{"formula": "GaGe₂Si₄As", "sg": "C2/m", "xc": "DFT-r2SCAN", "E_f [eV per atom]": 0.0}
{"formula": "(111)-oriented half-Heusler LiAuSb surface", "xc": "DFT-r2SCAN", "surface energy per unit area [J/m²]": 0.6}
{"formula": "HfTaSi", "sg": "Fmmm", "xc": "r2SCAN, intrinsic part, bands filled at 300 K", "spin-Hall conductivity (SHC) at the r²SCAN level [ħ/e S/cm]": -642, "σSH (r2SCAN, spin ∥ spin current) [ħ/e S/cm]": 147}
{"formula": "CeV₄O₁₂", "sg": "Pbcn", "xc": "DFT-r2SCAN", "E_f [eV per atom]": -2.7}